amorphous InGaZnO_x (In/Ga/Zn molar ratio 1/4/1), O atom (bonded to 3 Ga; 3.29 Å from the defect) at an O vacancy (charge 0; the missing O was bonded to 1 In, 1 Ga and 1 Zn; nearest metals Ga at 1.5 Å, In at 1.6 Å, Zn at 2.2 Å, Ga at 3.3 Å and Ga at 3.6 Å) / LAK on r²SCAN geometries (remark: such values missed their lab check; a learned potential made the glass) / nuclear quadrupole coupling constant C_Q of ¹⁷O 4.10 MHz
amorphous InGaZnO_x (In/Ga/Zn molar ratio 5/1/6), O atom (bonded to 4 Zn; 3.66 Å from the defect) at interstitial H (charge -1; as a hydroxyl; nearest metals Zn at 2.2 Å, Zn at 2.4 Å, In at 2.5 Å, Zn at 2.7 Å and In at 2.7 Å) / LAK on r²SCAN geometries (remark: such values missed their lab check; a learned potential made the glass; it may ionize in a larger cell; metals trap two of the electrons, and in HSE06 such forms are almost never as stable as charge +1) / nuclear quadrupole coupling constant C_Q of ¹⁷O 1.83 MHz
amorphous InGaZnO_x (In/Ga/Zn molar ratio 2/3/1), O atom (bonded to 2 In and 2 Zn; 3.74 Å from the defect) at an O vacancy (charge +2; the missing O was bonded to 1 In and 2 Ga; nearest metals Ga at 1.9 Å, In at 2.0 Å, Ga at 2.2 Å, In at 2.9 Å and Ga at 3.6 Å) / HSE06 on r²SCAN geometries (remark: such values missed their lab check; a learned potential made the glass; includes a lasting rearrangement of the glass) / nuclear quadrupole coupling constant C_Q of ¹⁷O -2.01 MHz
amorphous Ga-Zn oxide (Ga:Zn = 5:1), O atom (neighbours Ga at 1.85 Å (which has 5 O), Ga at 1.90 Å (3 O), Zn at 1.97 Å (5 O); 3.24 Å from the defect) at an O vacancy (charge 0; the missing O was bonded to 3 Ga; nearest metals Ga at 1.5 Å, Ga at 1.7 Å, Ga at 2.9 Å, Ga at 3.0 Å and Zn at 3.5 Å) / LAK on r²SCAN geometries (remark: such values missed their lab check; a learned potential made the glass) / nuclear quadrupole coupling constant C_Q of ¹⁷O 5.50 MHz / quadrupolar asymmetry parameter η_Q 0.39
amorphous indium-gallium oxide (1:1 In:Ga), O atom (bonded to 1 In and 2 Ga; to 2 In and 1 Ga without the defect; 1.44 Å from the defect) at an O vacancy (charge +2; the missing O was bonded to 1 In and 2 Ga; nearest metals Ga at 1.9 Å, Ga at 2.1 Å, In at 2.4 Å, In at 3.4 Å and In at 3.6 Å) / HSE06 on r²SCAN geometries (remark: such values missed their lab check; a learned potential made the glass) / nuclear quadrupole coupling constant C_Q of ¹⁷O 5.62 MHz
amorphous indium-gallium oxide (1:2 In:Ga), O atom (bonded to 2 In and 1 Ga; 3.10 Å from the defect) at an O vacancy holding one H (charge +1; as H on metal; the missing O was bonded to 1 In and 2 Ga; nearest metals Ga at 1.7 Å, In at 2.0 Å, Ga at 2.6 Å, Ga at 3.3 Å and In at 3.4 Å) / LAK on r²SCAN geometries (remark: such values missed their lab check; a learned potential made the glass) / nuclear quadrupole coupling constant C_Q of ¹⁷O 4.89 MHz
amorphous gallium-zinc oxide (1:5 Ga:Zn), O atom (bonded to 1 Ga and 3 Zn; 3.15 Å from the defect) at an O vacancy holding one H (charge +1; as H on metal; the missing O was bonded to 4 Zn; nearest metals Zn at 1.9 Å, Zn at 2.0 Å, Zn at 2.0 Å, Zn at 2.4 Å and Zn at 3.1 Å) / LAK on r²SCAN geometries (remark: such values missed their lab check; a learned potential made the glass) / nuclear quadrupole coupling constant C_Q of ¹⁷O -2.14 MHz
amorphous gallium-zinc oxide (1:1 Ga:Zn), O atom (bonded to 1 Ga and 2 Zn; 3.74 Å from the defect) at an O vacancy holding one H (charge +1; as H on metal; the missing O was bonded to 1 Ga and 2 Zn; nearest metals Zn at 1.6 Å, Zn at 1.9 Å, Ga at 2.8 Å, Ga at 3.2 Å and Ga at 3.4 Å) / DFT (r2SCAN) (remark: such values missed their lab check; a learned potential made the glass; includes a lasting rearrangement of the glass) / nuclear quadrupole coupling constant C_Q of ¹⁷O 4.31 MHz / quadrupolar asymmetry parameter η_Q 0.77
amorphous indium-gallium oxide (1:5 In:Ga), O atom (bonded to 3 Ga; 3.07 Å from the defect) at an O vacancy with two H 4.0 and 5.8 Å away (charge +2; as one H on metal and a hydroxyl; the missing O was bonded to 3 Ga; the metals nearest to the vacant site are Ga at 2.1 Å, Ga at 2.2 Å, Ga at 2.6 Å, Ga at 2.8 Å and Ga at 3.0 Å) / LAK on r²SCAN geometries (remark: such values missed their lab check; a learned potential made the glass; includes a lasting rearrangement of the glass) / nuclear quadrupole coupling constant C_Q of ¹⁷O 5.99 MHz
amorphous In-Zn oxide (In:Zn = 5:1), O atom (bonded to 4 In at 2.07 to 2.36 Å) (the lower in coupling of 2 such), defect-free, quenched sample 3 / HSE06 on r²SCAN geometries (remark: such values missed their lab check; a learned potential made the glass) / nuclear quadrupole coupling constant C_Q of ¹⁷O 2.22 MHz
amorphous InGaZnO_x (In/Ga/Zn molar ratio 2/1/3), O atom (bonded to 1 In, 1 Ga and 1 Zn; to 2 In, 1 Ga and 1 Zn without the defect; 1.70 Å from the defect) at interstitial H (charge -1; as a hydroxyl; nearest metals Zn at 2.4 Å, Zn at 2.5 Å, Ga at 2.5 Å, In at 2.8 Å and Ga at 3.0 Å) / LAK on r²SCAN geometries (remark: such values missed their lab check; a learned potential made the glass; metals trap two of the electrons, and in HSE06 such forms are almost never as stable as charge +1; includes a lasting rearrangement of the glass) / nuclear quadrupole coupling constant C_Q of ¹⁷O 2.01 MHz
amorphous indium-zinc oxide (1:5 In:Zn), O atom (bonded to 4 Zn at 1.93 to 2.04 Å), defect-free, quenched sample 3 / DFT (r2SCAN) (remark: such values missed their lab check; a learned potential made the glass) / nuclear quadrupole coupling constant C_Q of ¹⁷O 1.75 MHz / quadrupolar asymmetry parameter η_Q 0.16
amorphous indium-gallium oxide (3:1 In:Ga), O atom (bonded to 3 In and 1 Ga at 1.92 to 2.23 Å), defect-free, quenched sample 6 / DFT (r2SCAN) (remark: such values missed their lab check; a learned potential made the glass; the sign means little, as η is near 1) / nuclear quadrupole coupling constant C_Q of ¹⁷O 1.61 MHz / quadrupolar asymmetry parameter η_Q 0.90
amorphous gallium-zinc oxide (1:2 Ga:Zn), O atom (bonded to 1 Ga and 3 Zn at 1.93 to 2.06 Å), defect-free, quenched sample 4 / DFT (r2SCAN) (remark: such values missed their lab check; a learned potential made the glass) / nuclear quadrupole coupling constant C_Q of ¹⁷O -1.94 MHz / quadrupolar asymmetry parameter η_Q 0.78
amorphous InGaZnO_x (In/Ga/Zn molar ratio 1/2/1), O atom (bonded to 1 In and 3 Zn; 3.51 Å from the defect) at an O vacancy holding one H (charge +1; as H on metal; the missing O was bonded to 1 In, 1 Ga and 1 Zn; nearest metals Ga at 1.8 Å, Zn at 2.3 Å, In at 2.6 Å, Ga at 3.2 Å and Zn at 3.3 Å) / LAK on r²SCAN geometries (remark: such values missed their lab check; a learned potential made the glass) / nuclear quadrupole coupling constant C_Q of ¹⁷O 3.30 MHz
amorphous gallium-zinc oxide (2:1 Ga:Zn), O atom (bonded to 3 Ga and 1 Zn; 3.79 Å from the defect) at interstitial H (charge -1; as H on metal; nearest metals Ga at 1.7 Å, Ga at 1.8 Å, Zn at 2.7 Å, Zn at 3.0 Å and Ga at 3.1 Å) / LAK on r²SCAN geometries (remark: such values missed their lab check; a learned potential made the glass; usually not the lowest form at this charge; the sign means little, as η is near 1) / nuclear quadrupole coupling constant C_Q of ¹⁷O 3.62 MHz
amorphous indium-gallium oxide (2:1 In:Ga), O atom (bonded to 4 In; 3.92 Å from the defect) at interstitial H (charge +1; as a hydroxyl; nearest metals In at 2.5 Å, In at 2.6 Å, In at 2.8 Å, Ga at 2.8 Å and In at 3.1 Å) / LAK on r²SCAN geometries (remark: such values missed their lab check; a learned potential made the glass) / nuclear quadrupole coupling constant C_Q of ¹⁷O 2.18 MHz
amorphous InGaZnO_x (In/Ga/Zn molar ratio 1/1/2), O atom (bonded to 2 In and 2 Zn at 1.97 to 2.16 Å), defect-free, quenched sample 7 / HSE06 on r²SCAN geometries (remark: such values missed their lab check; a learned potential made the glass; the sign means little, as η is near 1) / nuclear quadrupole coupling constant C_Q of ¹⁷O -3.26 MHz
amorphous indium-zinc oxide (1:2 In:Zn), O atom (bonded to 2 In and 2 Zn; to 1 In and 2 Zn without the defect; 2.81 Å from the defect) at an O vacancy (charge +2; the missing O was bonded to 1 In and 3 Zn; nearest metals Zn at 2.3 Å, In at 2.4 Å, Zn at 2.8 Å, Zn at 2.9 Å and Zn at 3.0 Å) / DFT (r2SCAN) (remark: such values missed their lab check; a learned potential made the glass) / nuclear quadrupole coupling constant C_Q of ¹⁷O -1.70 MHz / quadrupolar asymmetry parameter η_Q 0.55
Ga2O3 in the amorphous phase, O atom (neighbours Ga at 1.76 Å (which has 4 O), Ga at 1.90 Å (4 O), Ga at 2.05 Å (6 O); 3.6 Å from the defect) at an O vacancy with one H 2.3 Å away (charge -1; as H on metal; the missing O was bonded to 3 Ga; the metals nearest to the vacant site are Ga at 1.0 Å, Ga at 1.7 Å, Ga at 3.0 Å, Ga at 3.5 Å and Ga at 3.6 Å) / LAK on r²SCAN geometries (remark: such values missed their lab check; a learned potential made the glass; metals trap two of the electrons; includes a lasting rearrangement of the glass) / nuclear quadrupole coupling constant C_Q of ¹⁷O 5.30 MHz / quadrupolar asymmetry parameter η_Q 0.62
amorphous InGaZnO_x (In/Ga/Zn molar ratio 3/2/1), O atom (bonded to 2 Ga and 1 Zn; 3.80 Å from the defect) at interstitial H (charge -1; as H on metal; nearest metals In at 1.8 Å, In at 1.9 Å, In at 2.7 Å, In at 3.0 Å and Zn at 3.2 Å) / LAK on r²SCAN geometries (remark: such values missed their lab check; a learned potential made the glass; usually not the lowest form at this charge) / nuclear quadrupole coupling constant C_Q of ¹⁷O 5.16 MHz
amorphous indium-zinc oxide (2:1 In:Zn), O atom (bonded to 2 In and 2 Zn; 3.30 Å from the defect) at an O vacancy holding one H (charge +1; as H on metal; the missing O was bonded to 3 In; nearest metals In at 2.1 Å, In at 2.2 Å, In at 2.5 Å, Zn at 3.1 Å and Zn at 3.1 Å) / HSE06 on r²SCAN geometries (remark: such values missed their lab check; a learned potential made the glass) / nuclear quadrupole coupling constant C_Q of ¹⁷O -2.58 MHz
amorphous InGaZnO_x (In/Ga/Zn molar ratio 2/1/2), O atom (bonded to 2 In, 1 Ga and 1 Zn; 3.06 Å from the defect) at an O vacancy holding one H (charge +1; as H on metal; the missing O was bonded to 1 In and 3 Zn; nearest metals Zn at 1.9 Å, Zn at 2.3 Å, Zn at 2.5 Å, In at 2.8 Å and Zn at 3.8 Å) / LAK on r²SCAN geometries (remark: such values missed their lab check; a learned potential made the glass) / nuclear quadrupole coupling constant C_Q of ¹⁷O -1.92 MHz
amorphous InGaZnO_x (In/Ga/Zn molar ratio 4/1/1), O atom (bonded to 1 In and 2 Ga at 1.84 to 2.08 Å), defect-free, quenched sample 5 / DFT (r2SCAN) (remark: such values missed their lab check; a learned potential made the glass) / nuclear quadrupole coupling constant C_Q of ¹⁷O 4.50 MHz / quadrupolar asymmetry parameter η_Q 0.58